Simulation summary

4H-SiC (P63mc), Cl on C's site next to Ti on Si's site, 4H polytype, charge +1, spin 1, on the quasi-cubic site of C and the quasi-cubic site of Si, about Cs symmetry, nucleus: Si with 3 C at 1.83 to 1.84 Å and 2 Si at 2.61 to 2.62 Å, 4.14 Å from the atom with the most spin
functional: DD-PBE0 on HSE06 geometries
remark: the ground state is unsure; the isotropic part lacks core polarization
isotropic hyperfine constant a(²⁹Si): -58.1 MHz
A_dip(²⁹Si) (A∥ = A_iso + 2A_dip): -25.5 MHz

diamond cubic silicon (Fd-3m, #227), defect pair of an interstitial Li atom and the vacancy (Liᵢ–V(Si)), charge +1, spin 1, about C3v symmetry, nucleus: Si with 4 Si at 2.36 Å, 5.82 Å from the atom with the most spin, mean of 3 alike
functional: PBEsol on HSE06 geometries
remark: the isotropic part lacks core polarization
isotropic hyperfine constant a(²⁹Si): -3.82 MHz
A_dip(²⁹Si) (A∥ = A_iso + 2A_dip): -0.71 MHz

β-silicon nitride (P6₃/m, #176), substitutional Ir impurity at the Si site (Ir(Si)), charge 0, spin 1/2, about Cs symmetry, nucleus: Si with 4 N at 1.71 to 1.72 Å, 3.14 Å from the atom with the most spin
functional: r2SCAN on HSE06 geometries
remark: the isotropic part lacks core polarization
isotropic hyperfine constant a(²⁹Si): -12.8 MHz
A_dip(²⁹Si) (A∥ = A_iso + 2A_dip): -1.73 MHz